Computed values

r2SCAN gives an O atom (bonded to 2 In and 1 Zn at 1.93 to 2.27 Å) in low-density non-crystalline InGaZnO4 (mass density 4.75 g/cm³) (defect-free quenched configuration #1) (remark: such values missed their lab check; a learned potential made the glass) a ¹⁷O C_Q of -5.01 MHz and an electric field gradient asymmetry parameter of 0.82.